DFT results

Task: estimate the r2SCAN result for Hf_Mg-doped MgZnO₂ (Pmc21) at 12.5% site fraction, 2.6×10²¹ Hf/cm³ (ordered alloy, periodic array of neutral dopants, at the undoped r2SCAN lattice, a competing form, site symmetry m) (remark: not checked against measurements).
Answer: energy relative to the preferred form with site symmetry m 0.30 eV, mean Hf nearest-neighbour bond length 1.961 Å, shortest bond length around Hf 1.959 Å, longest Hf nearest-neighbor bond length 1.962 Å and Hf off-center displacement 0.09 Å